DFT results

When Bi<sub>2</sub>Pt<sub>7</sub>PdSb<sub>2</sub> (I4/mmm) is calculated with r2SCAN, the interband ε<sub>2</sub> at 3 eV is 12 and the interband ε<sub>2</sub> at 5 eV is 5.7.
We ran r²SCAN+rVV10 on C<sub>22</sub>H<sub>38</sub>F<sub>6</sub>MnN<sub>8</sub>O<sub>4</sub>P (P-1) and found that its energy above the convex hull is 227 meV per atom, its cohesion energy is 4.47 eV atom⁻¹ and its calculated density is 1.63 g/cm^3.
We ran r²SCAN+rVV10 on Cs<sub>2</sub>GeSe<sub>3</sub> (C2/m) and found that its germanium electric field gradient (V<sub>zz</sub>) is -8.20 ×10²¹ V/m², its electric field gradient asymmetry η at the germanium nucleus is 0.77, its magnitude of the Ge quadrupole coupling constant is 38.8 MHz and its highest pure quadrupole resonance frequency of germanium is 6.15 MHz.
We ran r2SCAN on Sn<sub>8</sub>Pd<sub>2</sub>Sb (P1) and found that its density of states at the Fermi level with spin-orbit coupling is 0.36 per eV per atom.
We ran r²SCAN+rVV10 shifted to the HSE06 gap on RbNa2ScCl6 (C2) and found that its direct optical absorption onset E<sub>onset</sub> at 1 μm⁻¹ is 5.90 eV, its theoretical absorption onset relative to the band gap is 0.06 eV, its direct optical absorption onset E<sub>onset</sub> at 10 μm⁻¹ is 5.96 eV, its direct contribution to the absorption coefficient at 589 nm is 0.00 per μm and its ideal solar cell efficiency for a 0.5 μm thick absorber with direct absorption only is 0.0 %.
We ran r²SCAN shifted to the HSE06 gap on VP<sub>4</sub> (C2/c) and found that its theoretical absorption onset relative to the band gap is 0.24 eV, its direct optical absorption onset E<sub>onset</sub> at 10 μm⁻¹ is 1.53 eV, its direct contribution to the absorption coefficient at 589 nm is 31 per μm and its ideal solar cell efficiency for a 0.5 μm thick absorber with direct absorption only is 24.7 %.
We ran r2SCAN on Sn<sub>2</sub>PtTi<sub>8</sub> (C2/m) and found that its tin electric field gradient (V<sub>zz</sub>) is 5.31 ×10²¹ V/m² and its electric field gradient asymmetry η at the tin nucleus is 0.30.
We ran r2SCAN on Ni<sub>2</sub>Sc<sub>3</sub>Y (C2/m) and found that its worst-axis resistivity scaling figure of merit ρ<sub>0</sub> × λ is 37.0 ×10⁻¹⁶ Ω m².
When CeLiP<sub>4</sub>O<sub>12</sub> (C2/c) is calculated with r²SCAN+U, the energy above the convex hull is 0.0 meV per atom and the calculated density is 3.30 g/cm^3.
When La2Au4ZnSn (P-3m1) is calculated with r2SCAN, the Zn 3d orbital occupancy per atom is 10, the zinc 3d band centre (filled states only, Fermi level at zero) is -7.47 eV, the Sn 5s orbital occupancy per atom is 1.5, the tin 5s band centre (filled states only, Fermi level at zero) is -7.30 eV, the Sn 5p orbital occupancy per atom is 3.0 and the tin 5p band centre (filled states only, Fermi level at zero) is -2.60 eV.
We ran r2SCAN on NpMnBa<sub>2</sub>S<sub>6</sub> (C2/m) and found that its opposite-spin valence band edge below the VBM is 0.24 eV and its opposite-spin CBM relative to the overall CBM is 1.12 eV.
When Rh<sub>2</sub>Sr<sub>2</sub>P (C2/c) is calculated with r2SCAN, the CIELAB lightness L* is 77, the CIE a* is -1, the b* value is 9 and the C* value in CIELAB color space is 9.